SiO2 (amorphous, surface OH: 4.1 nm⁻²), band of the symmetric C-H stretch of CH3 bonded to N (2 modes per cell) at the reacting site before the step O-H* + (O)2Hf(NEtMe)2* → (O)3Hf(NEtMe)* + HNEtMe (earlier: Hf(NEtMe)4 binds at O-H and loses NEtMe as HNEtMe, then the grafted group loses NEtMe as HNEtMe to another O-H), A_cell = 1.5 nm² by r2SCAN+rVV10 (remark: one small patch, and a learned potential made the glass) -> ⟨d⟩ of the stretching bonds 1.099 angstrom, longitudinal Cartesian force constant between the bonded atoms 28.1 eV/Å²
NH2/H-terminated GaN(10-10) (one NH2 on each surface Ga, one H on each surface N), band of the antisymmetric N-H stretch of weakly hydrogen-bonded NH2 bonded to Ga (one mode per cell) at the reacting site after the step N-H* + HfCl4 → N-HfCl3* + HCl, A_cell = 1.0 nm² by r2SCAN+rVV10 (remark: the product may have lower forms) -> ⟨d⟩ of the stretching bonds 1.016 angstrom, longitudinal Cartesian force constant between the bonded atoms 40.5 eV/Å², hydrogen-to-chlorine distance in the hydrogen bond 2.66 angstrom
β-Si3N4(0001) with 6.0 NH2/nm² and 6.0 NH/nm², band of the N-C stretch of CH3 bonded to N (mixed with the N-C stretch of CH2 bonded to C and N; C-C stretch of CH3 bonded to C; one mode per cell) at the reacting site after the step N-Hf(NH2)(NEtMe)2* + NH3 → N-Hf(NH2)2(NEtMe)* + HNEtMe (earlier: Hf(NEtMe)4 binds at N-H and loses NEtMe as HNEtMe, then NH3 replaces the grafted group's NEtMe with NH2, releasing HNEtMe), A_cell = 1.5 nm² by DFT (PBEsol) (remark: the product may have lower forms) -> ⟨d⟩ of the stretching bonds 1.447 angstrom
Ru(0001) with no preadsorbed species, band of the symmetric C-H stretch of CH3 bonded to Al and Ru (one mode per cell) at the reacting site after the step AlMe3 → AlMe2* + Me*, A_cell = 1.0 nm² by r2SCAN+rVV10 (remark: the product may have lower forms) -> ⟨d⟩ of the stretching bonds 1.100 angstrom, longitudinal Cartesian force constant between the bonded atoms 28.3 eV/Å²
bare Rh(111), band of the symmetric In-C stretch of CH3 bonded to In (one mode per cell) at the reacting site after the step InMe3 → InMe2* + Me*, 1.0 nm² cell by rev-vdW-DF2 (remark: the product may have lower forms) -> ⟨d⟩ of the stretching bonds 2.213 angstrom
Si0.5Ge0.5(100) with OH at each dimer's Si site and H at its Ge site, arranged on alternate sides of the dimer row, band of the symmetric C-H stretch of CH3 bonded to N (6 modes per cell) at the reacting site after the step O-H* + Hf(NMe2)4 → O-Hf(NMe2)3* + HNMe2, A_cell = 1.2 nm² by DFT (PBEsol) (remark: one random arrangement of the alloy; the product may have lower forms) -> ⟨d⟩ of the stretching bonds 1.113 angstrom
Ir(111) with no preadsorbed species, band of the antisymmetric Pt-C stretch of CH3 bonded to Pt (one mode per cell) at the reacting site after the step Pt(MeCp)Me3 → Pt(MeCp)Me2* + Me*, A_cell = 1.0 nm² by DFT (PBEsol) (remark: other bonds also changed, which the equation doesn't show; the product may have lower forms) -> ⟨d⟩ of the stretching bonds 2.086 angstrom
AlN(10-10), with one NH2 on each top Al and one H on each top N, band of the Al-N stretch of NH2 bonded to Al (the higher in wavenumber of 2 such; one mode per cell) at the reacting site before the step N-H* + HfCl4 → N-HfCl3* + HCl, 0.9 nm² cell by DFT (PBEsol) -> ⟨d⟩ of the stretching bonds 1.843 angstrom
bare Cu(100), band of the symmetric C-H stretch of CH3 bonded to Si (3 modes per cell) at the reacting site after the step SiMe3(NMe2) → SiMe3* + NMe2*, 1.0 nm² cell by rev-vdW-DF2 (remark: the product may have lower forms) -> ⟨d⟩ of the stretching bonds 1.106 angstrom
bare Mo(110), band of the symmetric C-H stretch of CH3 bonded to C (2 modes per cell) at the reacting site after the step Ru(dmbd)(CO)3 → Ru(dmbd)(CO)2* + CO* (dmbd = 2,3-dimethylbutadiene), 1.1 nm² cell by rev-vdW-DF2 (remark: the product may have lower forms) -> ⟨d⟩ of the stretching bonds 1.104 angstrom
Si(100)-(2×1), with one OH and one H on each dimer, and every OH on the same side of the row, band of the Hf-N stretch of N bonded to two C and Hf (3 modes per cell) at the reacting site after the step O-H* + Hf(NEtMe)4 → O-Hf(NEtMe)3* + HNEtMe, 1.2 nm² cell by r2SCAN+rVV10 (remark: the product may have lower forms) -> ⟨d⟩ of the stretching bonds 2.034 angstrom, longitudinal Cartesian force constant between the bonded atoms 18.0 eV/Å², weight of the assigned motion in the band 33 %
InGaZnO4 (amorphous, surface OH: 6.9 nm⁻²), band of the O-H stretch of weakly hydrogen-bonded OH bonded to Ga and In (one mode per cell) at the reacting site after the step O-H* + O-SiMe2(NMe2)* → (O)2SiMe2* + HNMe2 (earlier: SiMe2(NMe2)2 binds at O-H and loses NMe2 as HNMe2), A_cell = 1.2 nm² by DFT (PBEsol) (remark: one small patch, and a learned potential made the glass; the product may have lower forms) -> ⟨d⟩ of the stretching bonds 0.981 angstrom
α-Al2O3(0001) (hydroxylated, bridging OH: 15.3 nm⁻²), band of the symmetric C-H stretch of CH3 bonded to N (2 modes per cell) at the reacting site before the step O-H* + O-SiMe2(NMe2)* → (O)2SiMe2* + HNMe2 (earlier: SiMe2(NMe2)2 binds at O-H and loses NMe2 as HNMe2), A_cell = 1.4 nm² by rev-vdW-DF2 -> ⟨d⟩ of the stretching bonds 1.110 angstrom
Al(111) with no preadsorbed species, band of the symmetric N-C stretch of CH3 bonded to N (one mode per cell) at the reacting site after the step SiMe3* → SiMe2* + Me* (earlier: SiMe3(NMe2) dissociates at its bond to NMe2), A_cell = 1.1 nm² by DFT (PBEsol) (remark: the product may have lower forms) -> ⟨d⟩ of the stretching bonds 1.470 angstrom
hydroxylated monoclinic HfO2(-111), with 2.3 terminal OH and 2.3 bridging OH per nm², band of the C-H stretch of CH3 bonded to C (the lower in wavenumber of 2 such; one mode per cell) at the reacting site after the step O-H* + AlEt3 → O-AlEt2* + C2H6, 1.3 nm² cell by DFT (PBEsol) (remark: the product may have lower forms) -> ⟨d⟩ of the stretching bonds 1.113 angstrom